First-principles data

S_N substitutional defect near the Al2O3/GaN(0001) interface, distance from interface 1 4.1 Å, within GaN, (0001) Ga-face in contact with Al2O3 by TASK (remark: one site in one model; shallow levels aren't counted) → lowest-energy charge state over the entire GaN bandgap 1 e
S_N near the interface of the Si3N4-capped polar faces of GaN, distance from interface 1 3.9 Å, within GaN, (0001) Ga-face in contact with Si3N4 by HISS (remark: one site in one model; shallow levels aren't counted) → lowest-energy charge state over the entire GaN bandgap 1 e
Ga vacancy with added 3 H near the interface of SiO2 on the polar faces of GaN, distance from interface 1 3.3 Å, within GaN, (0001) Ga-face in contact with SiO2 by TASK (remark: one site in one model; shallow levels aren't counted) → lowest-energy charge state over the entire GaN bandgap 0.00 e